First-principles data

| formula | symmetry | functional | average volume per atom [Å³/atom] |
|---|---|---|---|
| tetragonal LiZnAl4Sb5 | I-4, No. 82 | r2SCAN meta-GGA | 27.1 |